Computed values

formula & system & functional & remark & areal density of contacts from the film's Hf to the electrode's W [per nm²] & shortest length of contacts from the film's Hf to the electrode's W [Å] & mean length of contacts from the film's Hf to the electrode's W [Å] \\
\hline
polar Pca2_1 Hf$_{0.5}$Zr$_{0.5}$O$_2$(001) slab between the (110) faces of two tungsten electrodes shorted together & 8 cation planes thick, ordered alloy, bcc W strained to fit the film, abrupt single-domain model, polarization counted from cubic fluorite, with 1/2 F added for each outermost cation at its top interface, polarized away from the top interface, at the interface that the polarization points toward & r2SCAN+rVV10 & not checked against measurements & 15.1 & 2.84 & 3.29 \\